First-principles data

r²SCAN on HSE06 geometries run on corundum (aluminium oxide), C_Al–Mg_Al pair, charge +1, spin 1/2, about C1 symmetry, nucleus: O with 3 Al at 1.77 to 1.87 Å, 2.61 Å from the atom with the most spin (remark: in a test radical the isotropic part was over 25% off the all-electron value) finished: isotropic hyperfine interaction with the oxygen-17 nucleus = -10.2 MHz, ¹⁷O dipolar hyperfine coupling T (A∥ = a_iso + 2T) = -7.81 MHz
HSE run on monoclinic ZrO2 (P21/c), Ge on Zr's site next to a vacancy of O, charge -1, spin 1/2, on the O site with 3 Zr at a mean 2.09 Å, about C1 symmetry, nucleus: O with 1 Ge at 1.88 Å and 2 Zr at 2.05 to 2.16 Å, 1.88 Å from the atom with the most spin finished: isotropic hyperfine interaction with the oxygen-17 nucleus = -18.6 MHz, ¹⁷O dipolar hyperfine coupling T (A∥ = a_iso + 2T) = -5.66 MHz, ¹⁷O CQ = -3.34 MHz, η = 0.44, local spin population from Voronoi analysis = 0.036 electrons, atomic s spin population ρs (PAW sphere) = 0.002 electrons